DFT results

gaseous TaBr2⁺ (triplet, cation of: tantalum dibromide) was studied in ωB97M-V//ωB97X-D3(BJ) (remark: the singlet is spin-contaminated, so the true gap is probably about twice this), where its electronic energy of the singlet relative to the triplet equals 0.14 eV.
Within r2SCAN+rVV10, an unsupported w-ZnO(11-20) film (P6_3mc, 14 cation layers) (without adsorbed species) (remark: not checked against measurements) is found to have an effective coordination number in cation layer 7 (counted from the surface, mean of both faces) of 4.0.
Within detailed balance with unit sticking on rev-vdW-DF2, TiF4 on the mixed nitrogen/titanium-terminated TiN (100) surface (remark: this method missed its lab check on binding energies) is found to have a log10 of the desorption rate constant in s⁻¹ (200 °C) of -13.8, a log10 of the desorption rate constant in s⁻¹ (300 °C) of -8.3 and a log10 of the desorption rate constant in s⁻¹ (400 °C) of -4.5.
Within transition-state theory on RPBE//r2SCAN+rVV10, the reaction O-Hf(NEt2)3* + NH3 → O-Hf(NH2)(NEt2)2* + HNEt2 (co-reactant's ligand exchange; following O-H* + Hf(NEt2)4 → O-Hf(NEt2)3* + HNEt2; the grafted Hf is bonded to one O and one OH of the surface) on α-cristobalite SiO2(101) with single silanols (one OH per surface Si) at 4.9 per nm² (surface supercell of 1.63 nm²) (remark: r2SCAN+rVV10 missed its lab check on barriers; a higher saddle may lie on the way; a lower path may exist) is found to have a log10 of the rate of crossing the barrier in s⁻¹ (from the gas at 1 Torr, per free site, 100 °C) of -10.5, a log10 of the rate of crossing the barrier in s⁻¹ (from the gas at 1 Torr, per free site, 200 °C) of -7.9, a log10 of the rate of crossing the barrier in s⁻¹ (from the gas at 1 Torr, per free site, 300 °C) of -6.2 and a log10 of the rate of crossing the barrier in s⁻¹ (from the gas at 1 Torr, per free site, 400 °C) of -4.9.
SnO2 (P42/mnm) with Sb on 3.12% of the Sn sites (8.6×10²⁰ cm⁻³) (periodic array of neutral dopants, at the undoped r2SCAN lattice, no spin-orbit coupling) was studied in LAK on r2SCAN geometries (remark: not checked against measurements), where its band velocity relative to the undoped band's (corrected for the array's band folding, at the Fermi surface) equals 1, its spectral weight kept by the unfolded band (at the Fermi surface) equals 94 %, its share of the band on Sb (at the Fermi surface) equals 6.4 % and its share of the band on the replaced atom before doping (at the Fermi surface) equals 1.8 %.
Within RPBE on rescaled r2SCAN geometries (VASP), Nb_Al at the (111) CTB in cubic Al3Sc in Pm-3m, #221 (reflection twin) (remark: not checked against measurements; the reference site may not be converged) is found to have a segregation energy (on the site nearest the fault plane, negative if bound) of -0.027 eV and a segregation energy (on the lowest site near the fault, negative if bound) of -0.049 eV.
Within detailed balance with unit sticking on r2SCAN+rVV10//rev-vdW-DF2, the cyclic fragment cyclo[CH2CH2CH2CH2CHCH] adsorbed on Si-terminated MoSi2(112) in its tetragonal form (remark: the same calculation in rev-vdW-DF2 missed its lab check on binding energies) is found to have a log10 of the desorption rate constant in s⁻¹ (200 °C) of 3.2, a log10 of the desorption rate constant in s⁻¹ (300 °C) of 5.8 and a log10 of the desorption rate constant in s⁻¹ (400 °C) of 7.5.
Within RPBE//rev-vdW-DF2, the surface reaction Cl2* → 2 Cl* over the Si-terminated (111) plane of NiSi2 (remark: no saddle, as the path falls straight to the products; a reactant or product has no intact minimum) is found to have an energy of the proposed path's top relative to the gas-phase reactant of -0.35 eV.
Within rev-vdW-DF2, COH adsorbed on O-precovered Ru(0001) with 9.8 O atoms per nm² (A = 1.02 nm²) (remark: this method missed its lab check on clean surfaces) is found to have a formation energy (against CH4(g), H2O(g) and H2(g)) of 1.29 eV and a change in adsorption energy from the clean surface (positive if weaker) of 0.44 eV.
tetragonal AuSi3Sr in I4mm, #107 (after r2SCAN structural relaxation) was studied in PBEsol + Boltzmann transport with a constant relaxation time (remark: the same calculation in r2SCAN missed its lab check on Hall coefficients for a constant mean free path; so anisotropic that a polycrystal's value can lie far from the mean), where its ordinary weak-field Hall coefficient at 295 K (negative if electron-like) (field along a) equals 5.66 ×10⁻¹⁰ m³/C, its ordinary weak-field Hall coefficient at 295 K (negative if electron-like) (field along c) equals 5.88 ×10⁻¹⁰ m³/C and its ordinary weak-field Hall coefficient at 295 K (negative if electron-like) (averaged over directions) equals 5.74 ×10⁻¹⁰ m³/C.
the gas-phase dissociative ionization e⁻ + Cu(allyl)2 → Cu(allyl)⁺ + allyl + 2 e⁻ was studied in PBE0-D3(BJ)//ωB97X-D3(BJ) (remark: not checked against measurements), where its thermochemical threshold energy at 0 K equals 8.75 eV.
a single Mo atom on unsupported pristine monolayer hexagonal BN at 6% equibiaxial tensile strain (where the adatom comes to rest) was studied in r2SCAN+rVV10 (remark: this method missed its lab check), where its distance from the sheet's mid-plane equals 2.76 Å.
the reaction MoCp(CO)2* → Mo(CO)2* + (Cp)* on Mo(110) was studied in harmonic transition-state theory on r2SCAN+rVV10//rev-vdW-DF2 (remark: the same calculation in rev-vdW-DF2 missed its lab check on barriers; a much lower path may exist; DFT didn't follow the whole path), where its log10 of the forward rate constant in s⁻¹ (200 °C) equals -5.3, its log10 of the forward rate constant in s⁻¹ (300 °C) equals -2.1, its log10 of the forward rate constant in s⁻¹ (400 °C) equals 0.1 and its log10 of the backward rate constant in s⁻¹ (300 °C, per site at unit coverages) equals 3.2.
Within r2SCAN+rVV10, a free-standing (111) film of 5 cation layers cut from polar orthorhombic (Pca21) HfO2 (polar axis c, with 4 H2O taken up on each face and 1 × (H⁺ taken off on the positive face and H⁺ added on the negative face) per 45 Å² cell) (remark: not checked against measurements) is found to have a spacing between cation layers 1 and 2 (counted from the polarization's positive face) of 2.943 Å, a spacing between cation layers 2 and 3 (counted from the polarization's positive face) of 2.940 Å, a spacing between cation layers 3 and 4 (counted from the polarization's positive face) of 2.938 Å and a spacing between cation layers 4 and 5 (counted from the polarization's positive face) of 2.930 Å.
The reaction O-H* + HfCp2Me2 → O-Hf(C5H5)2Me* + CH4 (HfCp2Me2 = bis(cyclopentadienyl)dimethylhafnium) on hydroxylated monoclinic ZrO2(-111), with 4.5 bridging OH per nm² (1.33 nm² cell, gas at 10 Pa) was studied in transition-state theory on ωB97M-V//r2SCAN+rVV10 (remark: r2SCAN+rVV10 missed its lab check on sticking probabilities), where its log10 of the reverse rate constant in s⁻¹ (250 °C) equals -8.5 and its log10 of the reaction probability per collision (250 °C) equals -0.9.
Ca3Pd2 in R-3 (r2SCAN structure) was studied in HSE06, where its ballistic conductance per area (across the (0001) plane) equals 0.291 ×10¹⁵ S/m², its ballistic conductance per area (across the (10-10) plane) equals 0.249 ×10¹⁵ S/m², its ballistic conductance per area (across the (11-20) plane) equals 0.250 ×10¹⁵ S/m² and its ballistic conductance per area (across the (10-11) plane) equals 0.257 ×10¹⁵ S/m².
SrTiO3 perovskite containing 1 strontium vacancy and 1 oxygen vacancy per 8 formula units (most stable configuration found, fully relaxed cell) was studied in r2SCAN+rVV10 (remark: not checked against measurements), where its energy relative to 0.875 perovskite SrTiO3 + 0.125 rutile TiO2 equals 336.4 meV per formula unit.
The reaction Hf(hfac)4* → Hf vacancy + Hf(hfac)4(g) at a top Hf atom (originally bonded to already come out onto the surface, 6.3 Å from its site, and has 6 F) on fluorine-terminated m-HfO2(-111) with a F surface density of 18.3 nm⁻² (for a reconstructed variant of the surface, lateral cell area 1.31 nm²) was studied in rev-vdW-DF2//r2SCAN+rVV10 (remark: not checked against measurements; crowded by its periodic images; the surface has many rebuilt forms, and lower ones may exist; the surface is metastable, as it has a lower form), where its desorption energy of the etch product equals 1.91 eV.
the first intermediate in the aqueous cleavage of the Ti-N bond of Ti(OH)3-NHTi(OH)3 (a cluster model of the oxidised surface of a nitride of Ti) by two HF (3 further explicit waters, etchant at 1 mol/L, its parts already together, a path on which the metal first binds the new group; at this point: with the bond whole and a new group other than water on the metal) was studied in B3LYP-D4/C-PCM, where its Ti-N distance (bond to the leaving group) equals 2.123 Å, its Ti-F distance (new bond) equals 1.884 Å and its angle between the new bond and the bond to the leaving group equals 87 degrees.
Within one-shot HSE06 on r2SCAN+rVV10 orbitals and geometries, an unsupported 6-cation-layer slab model of the rutile (P42/mnm) TiO2 (101) surface (3 adsorbed H2O per face in a 2×1 cell (50 Å²)) (remark: not checked against measurements; sensitive to the arrangement of H; the k-mesh can miss a band edge) is found to have an ionisation energy (face with the higher vacuum level) of 7.03 eV and an ionisation energy (face with the lower vacuum level) of 6.95 eV.
Within rev-vdW-DF2, an ordered monolayer of the aminosilane C6H17NSi (O-H* + R-SiMe2(NMe2) → O-SiMe2R* + HNMe2, R = ethyl) on hydroxylated α-Al2O3(0001), with 15.3 bridging OH per nm² (2.56 molecules per nm², 2 per cell) (remark: this kind of calculation missed its lab check; such changes were mostly too negative) is found to have a change in work function on coating (the step in the vacuum level, with no band bending) of 0.33 eV.
the homogeneous gas reaction in which AlH(CH3)2 and SiCl4 swap ligands to yield AlH(CH3)Cl and SiCl3CH3 was studied in transition-state theory with Eckart tunneling on r2SCAN-D4//ωB97X-D3(BJ) (remark: not checked against measurements), where its log10 of the rate constant in cm³ molecule⁻¹ s⁻¹ (100 °C, high-pressure limit) equals -26.1, its log10 of the rate constant in cm³ molecule⁻¹ s⁻¹ (200 °C, high-pressure limit) equals -23.8, its log10 of the rate constant in cm³ molecule⁻¹ s⁻¹ (300 °C, high-pressure limit) equals -22.3 and its log10 of the rate constant in cm³ molecule⁻¹ s⁻¹ (400 °C, high-pressure limit) equals -21.2.
an O vacancy with added N near the interface of monoclinic HfO2(001) on amorphous SiO2 (within monoclinic HfO2, 0.2 Å away from interface no. 1) was studied in HISS (remark: one site in one model; the defect moves or rebonds away from this site; includes a wider rearrangement of the stack; not checked against measurements), where its binding energy (positive if bound) relative to a free N atom (charge +2 before and after) equals 1.17 eV and its binding energy (positive if bound) relative to a free N atom (Fermi level at the VBM of monoclinic HfO2) equals 2.94 eV.
Within B2GP-PLYP-D3(BJ)//ωB97X-D3(BJ), the reaction AlCl(OSiH3)(g) + e⁻ → AlCl⁺(g) + SiH3O⁻(g) + e⁻ (remark: not checked against measurements) is found to have a thermochemical threshold energy at 0 K of 9.73 eV.
Within r2SCAN, Mg-Zr co-doped wurtzite AlN with 8.33% Mg and 8.33% Zr on the cation sites (film orientation (0001), +3% biaxial strain, Al40Mg4Zr4N48 simulation cell, one quasi-random structure) (remark: not checked against measurements) is found to have a longitudinal sound speed along c at open circuit of 9.17 km/s.
Within transition-state theory with Eckart tunneling on ωB97M-V//ωB97X-D3(BJ), the gas-phase reaction Si(CH3)3(NHSi(CH3)3) + SiF(OH)(OSiH3)2 → Si(CH3)3(OSiF(OSiH3)2) + Si(CH3)3(NH2) (second reactant: a molecular model of a silanol beside a fluoride; surface modeled: silica) (remark: not checked against measurements) is found to have a log10 of the rate constant in cm³ molecule⁻¹ s⁻¹ (100 °C, high-pressure limit) of -25.8, a log10 of the rate constant in cm³ molecule⁻¹ s⁻¹ (200 °C, high-pressure limit) of -24.3, a log10 of the rate constant in cm³ molecule⁻¹ s⁻¹ (300 °C, high-pressure limit) of -23.3 and a log10 of the rate constant in cm³ molecule⁻¹ s⁻¹ (400 °C, high-pressure limit) of -22.6.
Within r2SCAN+rVV10, the reaction Si-O + H2O → Si-OH + H-O of one molecule with one Si-O bond in amorphous Zn2SiO4 (at one 1.66 Å bond picked as typical, with the attacked Si bonded to 4 O, and the leaving O to 2 Si and 1 Zn at angles of 120° and 121° to the bond) (remark: a learned potential made the glass; other bonds change too; the highest of 2 saddles; rough, as the saddle's unstable mode wasn't resolved; includes a lasting rearrangement of the glass) is found to have a zero-point correction to the transition-state energy (relative to the free gas and the empty glass) of 0.11 eV.
A Zn atom (bonded to 4 O at 1.91 to 2.09 Å) in underdense amorphous InGaZnO4 of density 5.24 g/cm³ (quenched sample no. 8, free of defects) was studied in HSE06 on r2SCAN geometries (remark: such values missed their lab check; a learned potential made the glass), where its quadrupole coupling C_Q of ⁶⁷Zn equals 25.3 MHz.
a Si dangling bond (backed by three N) with added Cl near the interface of SiO2 on Si3N4 (depth in a-Si3N4 = 2.0 Å, relative to interface 1) was studied in HSE06 (remark: one site in one model; the site was built around H, so may be tight; a lower structure may be missing; not checked against measurements), where its passivation reaction energy (negative if exothermic) exchanging atoms with Cl2 molecules (Fermi level at mid-gap of amorphous Si3N4) equals -3.17 eV and its passivation reaction energy (negative if exothermic) from HCl, releasing 1/2 H2 (Fermi level at mid-gap of amorphous Si3N4) equals -2.19 eV.
tetragonal Cu2LaSi2 in I4/mmm, #139 (after r2SCAN structural relaxation) was studied in r2SCAN + Boltzmann transport with a constant mean free path (remark: this method missed its lab check), where its apparent carrier density from the size of the mean Hall coefficient at 295 K equals 1.85 ×10²² cm⁻³ and its Hall mobility at 295 K per nm of mean free path equals 2.21 cm²/(V s).
the aqueous equilibrium [Fe(H2O)6]³⁺ + P2O7⁴⁻ ⇌ [Fe(HP2O7)(OH)(H2O)3]⁻ + 2 H2O (ligand, in any protonation state: pyrophosphate) was studied in ωB97M-V/SMD//B3LYP-D4 with no outer waters (remark: this method missed its lab check; the method's mean absolute error on like measurements is 8.1 log units), where its log10 of the binding constant at 25 °C equals 50.2 and its standard Gibbs energy of reaction at 25 °C equals -286.4 kJ/mol.
The point defect C_N in 2H-AlN (charge +1, spin 1, about C1 symmetry, nucleus: N with 4 Al at 1.87 to 1.91 Å, 3.09 Å from the atom with the most spin, mean of 3 alike) was studied in r2SCAN on HSE06 geometries, where its quadrupole coupling eQVzz/h of ¹⁴N equals 0.46 MHz and its net spin on the atom (in its Voronoi cell) equals 0.069 electrons.